- ZnTiO3 (space group C2/m): GGA-PBEsol (remark: doubtful) hole eff. mass (directional harmonic avg.) 2.359 m0
- Li6CoO4 (space group P42/nmc): GGA-PBE hole eff. mass (directional harmonic avg.) 4.358 m0, largest local magnetic moment (spin contribution) 2.443 μB
- ordered Ga0.125Al0.875N (space group Cm): mBJ hole eff. mass (directional harmonic avg.) 0.843 m0
- InBN2 (space group P3m1): GGA-PBEsol hole eff. mass (directional harmonic avg.) 0.375 m0
- ordered Ge1.5Si1.5N4 (space group R-3m): GGA-PBE hole eff. mass (directional harmonic avg.) 0.661 m0
- AlScLu2O6 (space group I4/m): r²SCAN (remark: doubtful) hole eff. mass (directional harmonic avg.) 1.334 m0
- BeY2P2S (space group P-6m2): DFT-LDA hole eff. mass (directional harmonic avg.) 0.445 m0
- HfSc2CaO6 (space group R32): GGA-PBE hole eff. mass (directional harmonic avg.) 0.784 m0
- rutile-type CaBr2, +2% uniaxial strain along [110], other dimensions held: GGA-PBEsol hole eff. mass (directional harmonic avg.) 1.676 m0, E(ε) − E(0) 2.110 meV per atom, σ_uniaxial (tensile > 0) 1.081 GPa
- Rb2S3 (space group Cmc21): PBE+D3(BJ) hole eff. mass (directional harmonic avg.) 2.747 m0
- TaNbO5 (space group Pmm2): GGA-PBE hole eff. mass (directional harmonic avg.) 2.049 m0
- AlIn2Y2N5 (space group R-3m), +1% biaxial strain in the (0001) plane: GGA-PBEsol hole eff. mass (directional harmonic avg.) 0.635 m0, E(ε) − E(0) 2.996 meV per atom, mean in-plane stress (negative in compression) 3.866 GPa
- Mo2S3Se (space group P21/m), +1% uniaxial strain along [010]: GFN1-xTB (tight binding) (remark: doubtful: it relaxed to a cell whose proportions differ from the given one's by over 8%) hole eff. mass (directional harmonic avg.) 1.076 m0, E(ε) − E(0) 0.724 meV per atom, σ_uniaxial (tensile > 0) 1.243 GPa
- Bi2S3, sheet, +6% uniaxial strain along a shortest lattice vector, other dimensions held: DFT-LDA (remark: doubtful) hole eff. mass (directional harmonic avg.) 0.640 m0
- SnZrPb2O6 (space group P4mm): r²SCAN hole eff. mass (directional harmonic avg.) 0.697 m0
- Ga3Fe (space group P42/mnm), on the lattice of OsGa3: r²SCAN hole eff. mass (directional harmonic avg.) 1.130 m0